Calculated properties

Within r²SCAN+rVV10//rev-vdW-DF2, the reaction Al(Me-amd)* → Al* + Me-amd* on Al-terminated Ni2Al3(10-11) (Me-amd: N,N'-dimethylacetamidinate) (remark: this method puts whole depositions too far uphill) is found to have a ΔrE for separately adsorbed species of -0.49 eV.